rev-vdW-DF2 gives YTeBr [Pmmn] a formation energy of -1.64 eV atom⁻¹.
Our DFT code (PBEsol) predicts that Si: the Si(001) surface with 1 N, 3 P and 2 H added, and 3 Si removed, structure b9956e has an E − E_start of 0.04 eV.
r2SCAN+rVV10 predicts that calcite LuBO3 [R-3c] has a calculated smallest direct band-gap energy Eg,dir of 6.08 eV.
r2SCAN meta-GGA gives Cs2SiF6 [Fm-3m] a hole self-trapping energy of 1.73 eV and a single-particle level of the hole polaron measured from the VBM of 5.96 eV.
r2SCAN meta-GGA gives Ni3ZnB2 [C2/m] a density of 7.93 g/cm3, a formation energy ΔEcp relative to the most competing phases of -14 meV/atom, a cohesive energy (E_coh) of 4.93 eV atom⁻¹ and a density of states at the Fermi level of 0.31 per eV per atom.
r2SCAN+rVV10 gives PbSiTeO6 [P312] a hole effective mass in the heaviest direction of 1.00 m_0, an energy separation between the highest and second-highest valence bands at the VBM k-point of 1.61 eV, a minimum interband spacing to the next-higher band over near-edge electron states of 2.58 eV and a minimum energy spacing between the highest and second-highest valence bands near the band edge of 1.42 eV.
r2SCAN meta-GGA gives PrPt3 [Pm-3m] a density of 16.35 g/cm3, a formation energy ΔEcp relative to the most competing phases of 107 meV/atom and a density of states at the Fermi level of 0.65 per eV per atom.
VASP (PBE) gives Zr3Si5/Si (1/3 Ga in plane 1, doping 2.5 × 10²⁰ cm⁻³) an electron barrier Φe of 0.0469 eV, a Fermi level depth in the slab's bands of 0.00 eV and a log10 of the p-type specific contact resistivity of -8.33 Ω cm².